Simulation summary

Ba₂CrOsO₆ (R-3m) | r2SCAN | heat of formation: -2.4 eV atom⁻¹
NaCuTe (P4/nmm) | HSE06 | calculated VBM–CBM gap: 1.7 eV
MnPdGa (P63/mmc) | r2SCAN | volume per atom: 15 Å³/atom
Pb₅S₄Br₂ (C2/m) | HSE06 | calculated VBM–CBM gap: 1.5 eV